Calculated properties

Crystal	Space group	Theory	Remark	E$_f$ [eV per atom]
AlInO$_2$	P6$_3$/mmc, #194	HSE06 hybrid DFT	doubtful: it includes the strain energy of another functional's geometry	-2.26